First-principles data

high quartz (silicon dioxide), (0001) in-plane biaxial strain of -2.4%
functional: PBEsol
remark: doubtful
mh* (harmonic average over directions): 2.153 m0
strain energy Es: 6.983 meV atom⁻¹

CuKMnN2 (P-4m2)
functional: SevenNet-0 (machine-learned potential)
volume per atom: 14.5 Å³ per atom